Q: What does r²SCAN+rVV10 give for C9H6FNO2 (P21/c)?
A: The shortest C–C bond length is 1.38 Å.

Q: What does r2SCAN meta-GGA give for tetragonal AgCu₄La₂Ge₃ (P4̄m2)?
A: The Cu–Ge nearest-neighbor distance is 2.39 Å, the Cu–Ag nearest-neighbor distance is 2.52 Å and the La–Cu nearest-neighbor distance is 3.21 Å.

Task: estimate the r²SCAN+rVV10 result for monoclinic InCuKCl₆ (C2).
Answer: Cu–Cl nearest-neighbor distance 2.30 Å, In–Cl nearest-neighbor distance 2.45 Å and K–Cl nearest-neighbor distance 3.07 Å

Q: What does r²SCAN+rVV10 give for S4At2O15 (P1)?
A: The S–O nearest-neighbor distance is 1.42 Å and the At–O nearest-neighbor distance is 2.12 Å.